With rMS-RPBEl, we obtain for CoNi2In [I-4m2] a formation energy per atom of 0.08 eV per atom.

With DFT-PBEsol, we obtain for ordered CuBS$_{1.5}$Se$_{0.5}$ [Pc, #7] an optical transition energy (median) of 4.945 eV.

Calculations on ordered In$_{0.6}$Al$_{0.4}$P [R3m, #160] (biaxially strained by -3% in the (11$\bar{2}$0) plane, cell otherwise fixed) with optPBE-vdW yield a conduction-band effective mass of 0.40 m0.

Calculations on Ba$_{3}$SSe$_{2}$ [Immm, #71] with DFT-PBEsol yield a volume of 34.1 Å^3/atom.

Calculations on ScCu$_{3}$P$_{2}$ [P$\bar{3}$m1, #164] with PET-OMat-S (machine-learned potential) (remark: without LO-TO splitting) yield a highest optical phonon frequency at Γ of 302 1/cm.

Calculations on HfWSe$_{2}$Te$_{2}$ [P3m1, #156] (under 1.5 GPa) with rMS-RPBEl yield an average DOS within approximately ±0.2 eV of the Fermi level of 0.287 states/eV per atom.

With evGW0@r2SCAN, we obtain for Bi3GaS3Te3 [Pm] (+1.2% biaxial strain in the (001) plane) a theoretical E$_{gap}$ of 1.14 eV.

With HSE06+D3(BJ), we obtain for ZrSnSSe$_{3}$ [Cm, #8] ((100) biaxial strain, ε = -0.8%) (remark: doubtful) a theoretical E$_{gap}$ of 0.32 eV.

Calculations on AuSn4InSb4 [P2] (at 6 GPa) with DFT-r2SCAN yield a volume of 25.0 Å^3/atom.

With v2-sregTM, we obtain for Sr$_{5}$Mn$_{5}$O$_{13}$ [P4/m, #83] (remark: not the ground state) an average DOS within approximately ±0.4 eV of the Fermi level of 0.080 states/eV per atom, a spin polarization near the Fermi level of 97.34 % and a maximum site-projected spin moment of 3.490 μ_B.

Calculations on Cs4KCuO2Te [P4/mmm] (on the lattice of Cs4KCuO2Se) with DFT-HSE06 yield a theoretical E$_{gap}$ of 2.09 eV.

Calculations on ordered Ba$_{0.25}$Sr$_{0.5}$Ca$_{0.25}$Hf$_{0.5}$Ti$_{0.5}$O$_{3}$ [R3m, #160] with MACE-MPA-0 (machine-learned potential) yield a formation energy per atom of -3.37 eV per atom.